{"compound": "Ni5GaAs", "space_group": "P4/mmm", "system": "on the lattice of Ni5MgAs", "method": "PBEsol+DMFT", "maximum dynamically screened moment of a d shell in the paramagnetic state [Bohr magnetons]": 0.061, "largest instantaneous d-shell magnetic moment [Bohr magnetons]": 1.004, "m*/m_band": 1.399}
{"compound": "Ba4NiAgO8", "space_group": "Cmmm, no. 65", "system": "uniaxial strain ∥ [100]: -2%", "method": "PBEsol+DMFT", "maximum dynamically screened moment of a d shell in the paramagnetic state [Bohr magnetons]": 0.103, "largest instantaneous d-shell magnetic moment [Bohr magnetons]": 1.204, "m*/m_band": 1.133}
{"compound": "Mn3Ge", "space_group": "P63/mmc, no. 194", "system": "under 12 GPa", "method": "PBEsol+DMFT", "maximum dynamically screened moment of a d shell in the paramagnetic state [Bohr magnetons]": 1.278, "largest instantaneous d-shell magnetic moment [Bohr magnetons]": 2.281, "m*/m_band": 2.968}
{"compound": "ZrNi6Ge6", "space_group": "P6/mmm, no. 191", "method": "PBEsol+DMFT", "maximum dynamically screened moment of a d shell in the paramagnetic state [Bohr magnetons]": 0.071, "largest instantaneous d-shell magnetic moment [Bohr magnetons]": 0.985, "m*/m_band": 1.200}
{"compound": "CoCu", "space_group": "P-3m1", "method": "PBEsol+DMFT", "maximum dynamically screened moment of a d shell in the paramagnetic state [Bohr magnetons]": 0.755, "largest instantaneous d-shell magnetic moment [Bohr magnetons]": 1.603, "m*/m_band": 2.080}
{"compound": "Fe2InSi", "space_group": "P4/mmm, no. 123", "method": "PBEsol+DMFT", "maximum dynamically screened moment of a d shell in the paramagnetic state [Bohr magnetons]": 0.549, "largest instantaneous d-shell magnetic moment [Bohr magnetons]": 1.745, "m*/m_band": 1.703}
{"compound": "W2MoS2Se2Te2", "space_group": "P3m1, no. 156", "system": "-3% isotropic strain within the (0001) plane", "method": "PBEsol+DMFT", "maximum dynamically screened moment of a d shell in the paramagnetic state [Bohr magnetons]": 0.000, "largest instantaneous d-shell magnetic moment [Bohr magnetons]": 1.755, "m*/m_band": 1.013}
{"compound": "IrCo2GeSi2", "space_group": "Amm2, no. 38", "method": "PBEsol+DMFT", "maximum dynamically screened moment of a d shell in the paramagnetic state [Bohr magnetons]": 0.204, "largest instantaneous d-shell magnetic moment [Bohr magnetons]": 1.346, "m*/m_band": 1.323}